Computed values

| crystal | symmetry | system | theory | remark | result |
|---|---|---|---|---|---|
| amorphous oxide with a metal composition of In:Ga:Zn = 10:1:1 | - | O atom (bonded to 3 In and 1 Ga; 3.99 Å from the defect) at an O vacancy with one H 2.1 Å away (charge -1; as H on metal; the missing O was bonded to 3 In and 1 Zn; the metals nearest to the vacant site are In at 1.6 Å, In at 1.8 Å, Zn at 2.4 Å, In at 2.8 Å and In at 3.5 Å) | LAK on r²SCAN geometries | such values missed their lab check; a learned potential made the glass; it may ionize in a larger cell; metals trap two of the electrons, and in HSE06 such forms are almost never as stable as charge +1 | nuclear quadrupole coupling constant C_Q of ¹⁷O -2.37 MHz |
| Ir at the Σ13 (510)[001] symmetric tilt grain boundary in bcc Mo | - | replacing Mo at the most compressed boundary site, coverage of one solute atom per 0.76 nm² | r2SCAN | this method missed its lab check | dopant or impurity segregation energy, bulk Mo substitutional site as zero (negative if trapped) -0.54 eV |
| hydroxylated monoclinic HfO2(-111), with 2.3 terminal OH and 2.3 bridging OH per nm² | - | F atom (bonded to Si, and to Hf of the surface) of intact adsorbed SiMe3F, coverage 0.76 per nm² | HSE06 ΔSCF on r²SCAN+rVV10 geometries | its lab check passed, but had no case like this; at best metastable, as a reacted form is lower | F 1s binding energy (referenced to the vacuum level of the adsorbate-free surface, calibrated to one measured line) 692.16 eV |
| polar orthorhombic (Pca21) ZrO2 with Y on 6.25% of the cation sites and V on 6.25% of the cation sites | - | fully relaxed, single Zr28Y2V2O64 SQS | HSE06 | the polar phase is strongly distorted; linear only in small fields | mean static dielectric constant at fixed strain 42.4; ε_11^S (static, a = long axis) 22.2; ε_22^S (static) 37.1; clamped static relative permittivity along the polar axis c 67.9 |
| 4H-SiC | P63mc | Ga on Si's site next to Ga on Si's site, 4H polytype, charge -1, spin 1/2, on the hexagonal site of Si and the hexagonal site of Si, about Cs symmetry, nucleus: Ga with 4 C at 1.98 to 2.03 Å, part of the defect, 2.01 Å from the atom with the most spin, mean of 2 alike | PBEsol on HSE06 geometries | - | ⁶⁹Ga quadrupole coupling constant 21.1 MHz; net spin within the atom's Voronoi cell 0.027 electrons |
| GaN(10-10), with one OH on each top Ga and one H on each top N, after replacing 2.0 OH per nm² by Cl | - | reaction OH(surface) + 1/2 Cl2(g) → Cl(surface) + 1/2 O2(g) + 1/2 H2(g), 0.99 nm² cell | RPBE//r²SCAN+rVV10 | not checked against measurements | avg. reaction energy, zero to current coverage 1.02 eV |
| TeZn | - | missing Zn atom (VZn), lowest-energy structure taken separately for each charge | HSE06 | a charge isn't stable at this strain; not checked against measurements | formation energy relative to the unstrained crystal at +2% biaxial strain in the (001) plane, most stable orientation, defect charge -1, Fermi energy at the valence band edge -54 meV |
| initially bare TiN(100), then modified (added O: 8.4 per nm²) | - | recoil ejection of N from the surface, kick along the outward normal to the N atom, which has 3 N-Ti bonds to the surface and lies 2.26 Å below the highest atom, 0.71 nm² cell at 0 K | r²SCAN molecular dynamics | not checked against measurements | estimated residual outward kinetic energy of N after escape, for a recoil energy of 10.14 eV 0.42 eV; estimated residual outward kinetic energy of N after escape, for a recoil energy of 10.7 eV 0.59 eV |
| V_O + H near the interface of a-La2O3 on a-SiO2 | - | 0.5 Å into the a-La2O3 from interface 1 | HSE06 | one site in one model | net spin moment, q = 0 1 μ_B; d(H–Si), shortest bond of the H atom, q = 0 1.631 Å; IAO charge of the H atom, charge state 0 -0.21 e; highest Hirshfeld atomic spin density, on Si, q = 0 0.33 μ_B |
| otherwise H-covered diamond(111) | - | reaction H2O(g) → OH* + H* (dissociative adsorption) at two neighbouring top atoms (bare C and bare C), 0.88 nm² cell | r²SCAN+rVV10 | - | R(O-C) in the transition-state geometry, new bond 3.46 Å; R(H-C) in the transition-state geometry, new bond 1.17 Å; R(O-H) in the transition-state geometry, bond broken 1.52 Å; lower-bound estimate of the transition structure's imaginary frequency 130 cm⁻¹ |
| F loss from TaF5* to give TaF4* and F* on the Si-terminated (10-12) facet of TaSi2 already carrying 11.8 Si adatoms per nm² | - | A = 1.53 nm² | optB88-vdW//rev-vdW-DF2 | the same calculation in rev-vdW-DF2 missed its lab check on clean surfaces' barriers | intrinsic activation energy of the surface step, from the adsorbed reactant 0.20 eV; energy of the activated complex relative to the reactant in the gas phase -0.76 eV; E_TS(covered) − E_TS(clean), both relative to the gas phase -0.35 eV |
| Ga-Zn-O in the amorphous phase (Ga:Zn at. ratio 1:2) | - | Zn atom (bonded to 3 O; to 4 O without the defect; 3.94 Å from the defect) at interstitial H (charge -1; as a hydroxyl; nearest metals Ga at 2.5 Å, Zn at 2.6 Å, Zn at 2.7 Å, Zn at 2.8 Å and Ga at 2.8 Å) | r2SCAN | not checked against measurements; a learned potential made the glass; metals trap two of the electrons, and in HSE06 such forms are almost never as stable as charge +1; without the cell's charged background, about 0.2 eV higher per unit of positive charge; with the core hole its sign may differ | initial-state Zn 1s core-level binding energy shift relative to the Zn average in the defect-free film 0.52 eV; initial-state Zn 1s core-level binding energy shift relative to the same atom in the defect-free structure 0.17 eV |
| adsorbate-free Co(0001) | - | C atom (bonded to H, 2 C and Ru; one of 4 alike) of intact adsorbed tricarbonyl(1,3-cyclohexadiene)ruthenium, θ = 1.19 nm⁻² | r²SCAN+rVV10 | - | C–H bond length 1.09 Å; length of the shortest carbon–carbon bond 1.42 Å; largest bond length d(C–C) 1.51 Å; C–Ru bond length 2.26 Å; vertical position with respect to the top non-H surface atom prior to adsorption 3.8 Å |
| hydroxylated α-cristobalite SiO2(101) (single silanols, 4.9 OH/nm²) | - | band of the Si-O stretch of OH bonded to Si (2 modes per cell) at the reacting site before the step Hf-O-H* + GaMe3 → Hf-O-GaMe2* + CH4 (earlier: HfCl4 binds at O-H and loses Cl as HCl, then H2O replaces the grafted group's Cl with OH, releasing HCl (three times)), simulation cell of 1.6 nm² | rev-vdW-DF2 | not checked against measurements | infrared intensity I_⊥ (per cell, field perpendicular to the surface plane) 100 km/mol |
| gas-phase reaction of PtCl2(CO)2 with PH3 giving the oxidative-addition product PtH(PH2)Cl2(CO)2 | - | - | ωB97X-D3(BJ) | - | reaction entropy ΔS_r (298 K, 1 bar) -135.7 J/(mol K); zero-point vibrational energy contribution to the heat of reaction 5.5 kJ mol⁻¹ |
| the aqueous cleavage of the Ge-Si bond of GeH(SiH3)2-SiH3 (a cluster model of SiGe) by acid hydrolysis with H3O⁺ | - | 3 further explicit waters, etchant at 1 mol/L, direct path with no adduct | ωB97M-V/C-PCM//B3LYP-D4 | this method missed its lab check; the change with temperature is unreliable; ωB97M-V's barriers for Ge and SiGe are far above those from measured etch rates | common logarithm of the transition-state theory (TST) rate per bond per second in 1 molar etchant at 80 °C -19.4; common logarithm of the transition-state theory (TST) rate per bond per second in 1 molar etchant at 160 °C -15.0 |
| Ta3N5 (amorphous) | - | one Ar atom, site of lowest insertion energy in one supercell, nearest atom of the unperturbed glass 2.61 Å from its center, tightest contact Ar–N 2.70 Å | r²SCAN+rVV10 | not checked against measurements; a learned potential made the glass; bonds of the glass change | solution energy (relative to the free gas, negative if bound) 1.15 eV; E_sol(with ZPE) − E_sol(without ZPE) 0.03 eV |
| amorphous Ga-Zn oxide (Ga:Zn = 2:1) | - | O atom (bonded to 2 Ga and 1 Zn; 3.21 Å from the defect) at an O vacancy (charge 0; the missing O was bonded to 3 Ga; nearest metals Ga at 1.3 Å, Ga at 1.8 Å, Ga at 2.9 Å, Zn at 3.4 Å and Ga at 3.5 Å) | LAK on r²SCAN geometries | such values missed their lab check; a learned potential made the glass; includes a lasting rearrangement of the glass | nuclear quadrupole coupling constant C_Q of ¹⁷O 5.24 MHz |
| polar orthorhombic (Pca21) ZrO2 | - | (011) film at 0% biaxial strain, uniform polarization reversal through the tetragonal structure | HSE06 on r²SCAN+rVV10 geometries | - | calculated bandgap energy (at the transition state) 5.8 eV |
| the gas-phase ligand exchange TaH3Br2 + AlH3 → TaH4Br + AlH2Br | - | - | collision-limit rate theory on PBE0-D3(BJ)//ωB97X-D3(BJ) | not checked against measurements; no saddle was found, and the real rate may be far lower; the pair may be trapped as a complex | log10 of an upper limit on the rate constant (cm³ molecule⁻¹ s⁻¹) at 100 °C in the high-pressure limit -15.0; log10 of an upper limit on the rate constant (cm³ molecule⁻¹ s⁻¹) at 200 °C in the high-pressure limit -13.5; log10 of an upper limit on the rate constant (cm³ molecule⁻¹ s⁻¹) at 300 °C in the high-pressure limit -12.6; log10 of an upper limit on the rate constant (cm³ molecule⁻¹ s⁻¹) at 400 °C in the high-pressure limit -11.9 |
| In-Zn-O in the amorphous phase (In:Zn at. ratio 1:2) | - | Zn atom (bonded to 4 O; to 5 O without the defect; 1.80 Å from the defect) at an O vacancy (charge 0; the missing O was bonded to 1 In and 3 Zn; nearest metals Zn at 1.5 Å, Zn at 1.7 Å, Zn at 1.8 Å, In at 2.8 Å and In at 2.9 Å) | LAK on r²SCAN geometries | such values missed their lab check; a learned potential made the glass | ⁶⁷Zn C_Q -24.2 MHz |
| amorphous oxide with a metal composition of In:Ga:Zn = 2:3:1 | - | In atom (bonded to 5 O; 3.68 Å from the defect) at an O vacancy (charge +2; the missing O was bonded to 2 In, 1 Ga and 1 Zn; nearest metals In at 2.3 Å, In at 2.6 Å, Zn at 2.7 Å, Ga at 2.7 Å and In at 3.4 Å) | LAK on r²SCAN geometries | such values missed their lab check, which had only other elements; a learned potential made the glass | ¹¹⁵In nuclear quadrupole coupling constant (C_Q) 103 MHz |
| In2O3(111) (bixbyite, hydroxylated, 3.4 bridging OH/nm²) | - | band of the Hf-O stretch of OH bonded to Hf and In (mixed with the In-O stretch of OH bonded to Hf and In; one mode per cell) at the reacting site after the step O-H* + HfCl4 → O-HfCl3* + HCl, simulation cell of 1.8 nm² | PBEsol | the product may have lower forms | mean bond distance of the stretching bonds 2.116 Å |
| individual Al adatom on Au(111) at +3% (tensile) in-plane biaxial strain | - | - | RPBE | not checked against measurements; the search for paths was incomplete; the adatom is metastable, as it's lower once it enters or rearranges the surface; a saddle lies slightly off the traced path | hopping diffusion barrier E_hop along the lowest-barrier direction 0.142 eV; adatom–surface atom exchange barrier, E_ex 0.008 eV |